{"compound": "Mg3Sn", "space_group": "Pm-3m", "system": "(111) surface, 10.3 Å film", "method": "GGA-PBEsol", "remark": "doubtful", "electronic DOS in a window of about ±0.2 eV centered on the Fermi energy [states/eV per atom]": 0.410}
{"compound": "scandium gallium nitride (Sc2GaN3)", "space_group": "P-1", "system": "Ti_{Sc} (site 3 of 3), 1 of 8 replaced", "method": "MACE-MPA-0 (machine-learned potential)", "substitutional energy [eV]": 0.5}
{"compound": "La-Pd-Al compound LaPd2Al2", "space_group": "P4/nmm", "system": "(100) surface, 4.4 Å slab", "method": "GGA-PBEsol", "surface energy per unit area [J m⁻²]": 1.3}
{"compound": "zirconium titanium nitride (ZrTi7N4)", "space_group": "Amm2", "system": "(010) surface, 10.5 Å slab", "method": "r²SCAN", "work function Φ [eV]": 3.6}
{"compound": "magnesium zinc oxide (Mg3ZnO4)", "space_group": "Cmmm", "system": "Au_{Zn}, 1 of 4 replaced", "method": "PBE+D3(BJ)", "remark": "doubtful: it includes the strain energy of another functional's geometry", "substitutional energy [eV]": 5.2}
{"compound": "yttrium scandium indium nitride (YScIn2N4)", "space_group": "R-3m", "system": "Mg_{Sc}, 1 of 4 replaced", "method": "r²SCAN", "lattice parameter a [Å]": 3.337, "length of lattice vector c [Å]": 31.76, "average distance from the impurity site to the 6 nearest atoms [Å]": 2.311, "volume change per atom [%]": -0.194}
{"compound": "scheelite-type SrMoO4", "space_group": "I4_1/a", "system": "neutral Vac_{Sr}, supercell size: 24 atoms, reference: pure elements", "method": "r²SCAN", "formation energy [eV]": 11.9}
{"compound": "Sn2SiGe7", "space_group": "Cm", "system": "neutral Vac_{Sn} (next to 3 Ge and 1 Si), supercell size: 30 atoms, reference: pure elements", "method": "LDA", "remark": "doubtful: it includes the strain energy of another functional's geometry", "formation energy [eV]": 3.1}